compound & space group & case & theory & remark & direction-averaged optical dielectric constant & orientationally averaged refractive index in the long-wavelength limit & experimental value \\
\hline
tetragonal HgZn4S5 (mercury zinc sulfide) & I-4 & +1.6% biaxial strain parallel to (001) & PBEsol & doubtful & 6.797 & 2.607 & - \\
high-pressure δ-V2O5 & - & +4.5% biaxial strain parallel to (010) & HLE16 & - & 8.174 & 2.859 & unstrained V2O5 (Pmmn): electronic permittivity = 4, refractive index = 2.42 \\